DFT results

compound; space group; case; theory; electronic density of states near the Fermi level (within about 0.2 eV) [states/eV per atom]
L12 Pt3Zn; Pm-3m; (111) surface, 4.5 Å film; DFT-r2SCAN; 0.864